rev-vdW-DF2 gives Hf(N(CH3)2)(NH3)Cp adsorbed on Hf/N-terminated HfN(100) a longest Hf-C bond length within the adsorbate of 2.60 Å and a longest C-C bond length within the adsorbate of 1.52 Å.